First-principles data

With r2SCAN on HSE06 geometries, we obtain for antisite C on the Si sublattice adjacent to a H interstitial defect in zinc blende SiC (3C, charge state 0, S = 1/2, approx. C_3v symmetry) a net spin on all the C atoms of 0.62 electrons, a net spin on all the H atoms of 0.04 electrons and a net spin on all the Si atoms of 0.34 electrons.

With r2SCAN on r2SCAN+rVV10 geometries, we obtain for one Kr atom in hydrogenated amorphous silicon, with 10% H (modelled as H12Si108) (remark: not checked against measurements; a learned potential made the glass; in some cells a lower path may be missing) a barrier to permeation (highest point of the easiest path through the glass, relative to the free gas, median over 5 cells) of 5.18 eV and a barrier to diffusion (highest point of the easiest path through the glass, relative to the lowest site, median over 5 cells) of 5.13 eV.